Simulation summary

| compound | system | theory | remark | result |
|---|---|---|---|---|
| wurtzite CoO(0001) with 5.7 bridging OH per nm² (a model of cobalt's native oxide) | reaction RuCpEt(CO)2 → Ru(C5H5)Et(CO)* + CO (RuCpEt(CO)2 = dicarbonyl(cyclopentadienyl)(ethyl)ruthenium), 1.40 nm² cell | r2SCAN+rVV10 | not checked against measurements; other bonds change too | ΔE_rxn (separated reactants → separated products) 0.81 eV; byproduct desorption energy, E_des 0.45 eV |
| bare TiN(100) | reaction ZrCp(NMe2)3 → Zr(C5H5)(NMe2)2* + NMe2* (ZrCp(NMe2)3 = (cyclopentadienyl)tris(dimethylamido)zirconium), 1.16 nm² cell | r2SCAN+rVV10 | not checked against measurements | energy change of reaction from isolated reactants to adsorbed products -2.86 eV |
| a-HfO2 with a surface OH coverage of 6.7 per nm² | reaction [C4H9S]* + GaMe3 → Me* + [C4H9S]GaMe2 (GaMe3 = trimethylgallium) at a full inhibitor layer of butanethiol (bound by BuSH + OH* → C4H9S* + H2O; 3.3 per nm²), less one molecule per cell,, 1.19 nm² surface unit cell | r2SCAN+rVV10 | not checked against measurements; one patch of a glass that a learned potential made | ΔE_rxn (separated reactants → separated products) 1.83 eV |
| bare Rh(111) | reaction Hf(NMe2)4 → Hf(NMe2)3* + NMe2* (Hf(NMe2)4 = tetrakis(dimethylamido)hafnium), 0.99 nm² cell | r2SCAN+rVV10 | not checked against measurements; r2SCAN+rVV10's magnetism here may be an artefact | energy change of reaction from isolated reactants to adsorbed products -3.33 eV |
| amorphous Si3N4 with 4.3 NH2 and 4.3 NH per 100 Å² of surface | reaction [C8H17O3P]H* + HfCl4 → [C8H17O3P]HfCl3* + HCl at a full inhibitor layer of octylphosphonic acid (bound by OctPO3H2 + NH2* → PC8H18O3* + NH3; 4.3 per nm²), 1.16 nm² surface unit cell | optB88-vdW//r2SCAN+rVV10 | not checked against measurements; a chelated product may be lower; its edge-sharing tetrahedra may be unusually reactive; one patch of a glass that a learned potential made; the slab has a lower form | ΔE_rxn (separated reactants → separated products) 0.70 eV |
| bare Mo(110) | reaction MoCl5 → MoCl4* + Cl* at a full inhibitor layer of butyltrihydroxysilane (bound by Si(nBu)(OH)3 → SiC4H11O3* + ½ H2; 5.2 per nm²), less one molecule per cell,, 1.54 nm² cell | r2SCAN+rVV10 | not checked against measurements; the reference layer relaxed to a lower form | energy change of reaction from isolated reactants to adsorbed products -2.04 eV |
| Si0.5Ge0.5(100), with OH on each dimer's Si and H on its Ge, on alternate sides of the row | reaction Ge-H* + Ru(EtCp)2 → Ge-Ru(EtCp)* + EtCpH (Ru(EtCp)2 = bis(ethylcyclopentadienyl)ruthenium) at a full inhibitor layer of (dimethylamino)trimethylsilane (bound by SiMe3(NMe2) + H* → SiC3H9* + C2H7N; 3.3 per nm²), less one molecule per cell,, 1.22 nm² cell | HSE06-D3(BJ)//r2SCAN+rVV10 | not checked against measurements; one random arrangement of the alloy | energy change of reaction from isolated reactants to adsorbed products 1.23 eV |
| bare ruthenium(0001) | reaction Hf(NMe2)4 → C8H23HfN4* + H* (by C-H scission; Hf(NMe2)4 = tetrakis(dimethylamido)hafnium) at a full inhibitor layer of (dimethylamino)dimethyl(octyl)silane (bound by SiMe2(nOct)(NMe2) → SiC12H28N* + ½ H2; 1.9 per nm²), less one molecule per cell,, 1.57 nm² surface unit cell | rev-vdW-DF2//r2SCAN+rVV10 | not checked against measurements; the inhibitors move aside, over an unknown barrier; the reference layer relaxed to a lower form | energy change of reaction from isolated reactants to adsorbed products -0.69 eV |
| clean (010) surface of orthorhombic NiSi (Pnma, b < a and b < c) | reaction HfCp(NMe2)3 → C11H22HfN3* + H* (by C-H scission; HfCp(NMe2)3 = (cyclopentadienyl)tris(dimethylamido)hafnium), 1.13 nm² surface unit cell | RPBE//r2SCAN+rVV10 | not checked against measurements; the slab has a lower form | energy change of reaction from isolated reactants to adsorbed products 2.03 eV |
| a-Al2O3 with a surface OH coverage of 7.2 per nm² | reaction SiH2Cl2 → SiH2Cl* + Cl* (with one of the surface's OH pulled off it and onto the Si, so that the unit has no bond to the surface), 1.11 nm² surface unit cell | HSE06-D3(BJ)//r2SCAN+rVV10 | not checked against measurements; a product has no bond to the surface, and might desorb; one patch of a glass that a learned potential made; other bonds change too; the slab has a lower form | energy change of reaction from isolated reactants to adsorbed products -1.13 eV |
| dried a-SiO2 with strained, exposed Si sites and 1.4 free OH/nm² | reaction Mo(PhEt)2 → Mo(PhEt)* + PhEt (with further changes of bonds; Mo(PhEt)2 = bis(ethylbenzene)molybdenum), 1.45 nm² surface unit cell | r2SCAN+rVV10 | not checked against measurements; one patch of a glass that a learned potential made; other bonds change too; the slab has a lower form | energy change of reaction from isolated reactants to adsorbed products -0.75 eV; ΔE_rxn (separated reactants → separated products) -0.02 eV; byproduct desorption energy, E_des 0.73 eV |
| amorphous WO3 with an OH density of 4.1 nm⁻², as a model of native W oxide | reaction O-[C5H13O2Si]* + MoCl5 → O-MoCl4* + [C5H13O2Si]Cl at a full inhibitor layer of trimethoxy(propyl)silane (bound by Si(nPr)(OMe)3 + H* → SiC5H13O2* + CH4O; 2.0 per nm²), less one molecule per cell,, 1.46 nm² surface unit cell | optB88-vdW//r2SCAN+rVV10 | not checked against measurements; one patch of a glass that a learned potential made | energy change of reaction from isolated reactants to adsorbed products -0.45 eV |
| bare cubic TaN(100), distorted | reaction Hf(NEtMe)4 → C12H31HfN4* + H* (by C-H scission, on the surface's metal atoms; Hf(NEtMe)4 = tetrakis(ethylmethylamido)hafnium), 1.54 nm² surface unit cell | optB88-vdW//r2SCAN+rVV10 | not checked against measurements; a structure isn't fully relaxed; its electronic state is in doubt; the ideal slab's distortion is peculiar to this cell | annealed-surface reaction energy, separated reactants to adsorbed products -4.12 eV |
| m-ZrO2(-111) hydroxylated with 4.5 bridging OH nm⁻² | reaction [C2H5O]* + MoCl5 → Cl* + [C2H5O]MoCl4 at a full inhibitor layer of ethanol (bound by EtOH + OH* → C2H5O* + H2O; 4.5 per nm²), 1.33 nm² surface unit cell | optB88-vdW//r2SCAN+rVV10 | not checked against measurements | ΔE_rxn (separated reactants → separated products) -0.45 eV |
| bare copper(111) | reaction Ru(EtCp)2 → C14H17Ru* + H* (by C-H scission; Ru(EtCp)2 = bis(ethylcyclopentadienyl)ruthenium) at a full inhibitor layer of (dimethylamino)dimethyl(octyl)silane (bound by SiMe2(nOct)(NMe2) → SiC12H28N* + ½ H2; 1.3 per nm²), 1.48 nm² surface unit cell | optB88-vdW//r2SCAN+rVV10 | not checked against measurements; the inhibitors move aside, over an unknown barrier | energy change of reaction from isolated reactants to adsorbed products 0.03 eV |
| amorphous MoO3 with 4.1 OH per nm² (a model of molybdenum's native oxide) | reaction O-H* + Ru(EtCp)2 → O-Ru(EtCp)* + EtCpH (Ru(EtCp)2 = bis(ethylcyclopentadienyl)ruthenium) at a full inhibitor layer of ethanol (bound by EtOH + OH* → C2H5O* + H2O; 3.4 per nm²), less one molecule per cell,, 1.46 nm² cell | HSE06-D3(BJ)//r2SCAN+rVV10 | not checked against measurements; a structure isn't fully relaxed; one patch of a glass that a learned potential made | ΔE_rxn (separated reactants → separated products) 1.14 eV |
| non-crystalline RuO2 skin on Ru(0001) carrying 3.8 OH groups per nm² (native oxide of ruthenium, modelled) | reaction O-H* + Hf(NMe2)4 → O-Hf(NMe2)3* + HNMe2 (Hf(NMe2)4 = tetrakis(dimethylamido)hafnium) at a full inhibitor layer of 3-hexyne (bound by hexyne → C6H10*; 0.6 per nm²), 1.57 nm² surface unit cell | optB88-vdW//r2SCAN+rVV10 | not checked against measurements; its electronic state is in doubt; one patch of a glass that a learned potential made | energy change of reaction from isolated reactants to adsorbed products -3.30 eV |
| NH2/H-terminated Si(100)-(2×1) (one of each per dimer, all NH2 on the same side of the dimer row) | reaction N-H* + MoCl5 → N-MoCl4* + HCl at a full inhibitor layer of butanethiol (bound by BuSH + NH2* → C4H9S* + NH3; 3.4 per nm²), less one molecule per cell,, 1.18 nm² surface unit cell | optB88-vdW//r2SCAN+rVV10 | not checked against measurements | energy change of reaction from isolated reactants to adsorbed products -0.45 eV; ΔE_rxn (separated reactants → separated products) -0.07 eV |
| a-InGaZnO4 with a surface OH coverage of 6.9 per nm² | reaction O-H* + Ru(PhEt)(Et-chd) → O-Ru(PhEt)(Et-chd·H)* (Ru(PhEt)(Et-chd) = (1-ethyl-1,4-cyclohexadiene)(ethylbenzene)ruthenium), 1.16 nm² surface unit cell | r2SCAN+rVV10 | not checked against measurements; one patch of a glass that a learned potential made; the slab has a lower form | energy change of reaction from isolated reactants to adsorbed products -1.10 eV |
| bare tungsten(110) | reaction [C4H9S]* + MoCp2H2 → H* + [C4H9S]MoH(C5H5)2 (MoCp2H2 = bis(cyclopentadienyl)dihydridomolybdenum) at a full inhibitor layer of butanethiol (bound by BuSH → C4H9S* + ½ H2; 6.1 per nm²), less one molecule per cell,, 1.48 nm² surface unit cell | optB88-vdW//r2SCAN+rVV10 | not checked against measurements; other bonds change too; the reference layer relaxed to a lower form | energy change of reaction from isolated reactants to adsorbed products 1.51 eV; ΔE_rxn (separated reactants → separated products) 1.72 eV |
| bare platinum(111) | reaction C6H15O3Si* + H2 → Si(nPr)(OMe)3 + H* at a full inhibitor layer of trimethoxy(propyl)silane (bound by Si(nPr)(OMe)3 → SiC6H15O3* + ½ H2; 1.8 per nm²), 1.67 nm² surface unit cell | r2SCAN+rVV10 | this method missed its lab check on layers' densities and losses | energy change of reaction from isolated reactants to adsorbed products -0.83 eV; ΔE_rxn (separated reactants → separated products) 0.48 eV; byproduct desorption energy, E_des 1.31 eV |
| bare Co(0001) | reaction CoCp(CO)2 → Co(CO)2* + C5H5* (CoCp(CO)2 = dicarbonyl(cyclopentadienyl)cobalt) at a full inhibitor layer of (dimethylamino)trimethylsilane (bound by SiMe3(NMe2) → SiC5H14N* + ½ H2; 2.0 per nm²), 1.47 nm² cell | rev-vdW-DF2//r2SCAN+rVV10 | not checked against measurements; other bonds change too; the inhibitors move aside, over an unknown barrier | energy change of reaction from isolated reactants to adsorbed products -0.87 eV |
| clean TiC(100) surface | reaction Ru(dmbd)(CO)3 → Ru(dmbd)(CO)2* + CO* (Ru(dmbd)(CO)3 = tricarbonyl(2,3-dimethylbutadiene)ruthenium), 1.21 nm² surface unit cell | optB88-vdW//r2SCAN+rVV10 | not checked against measurements | energy change of reaction from isolated reactants to adsorbed products -2.04 eV |